Computed values

Ca2RuO4 (Pbam), (201) surface | r2SCAN | VBM depth below vacuum: 2.8 eV
lead cadmium iodide (PbCdI₄) (Pnma, #62), (100) facet | r2SCAN+rVV10 | VBM depth below vacuum: 6.5 eV
Hf(SeO₃)₂ (111) surface (Pa3̄, #205) | r2SCAN+rVV10 | VBM depth below vacuum: 7.4 eV
lithium cadmium aluminum phosphide (LiCdAlP₂) (I2₁2₁2₁, #24), (102) facet | r2SCAN | VBM depth below vacuum: 5.1 eV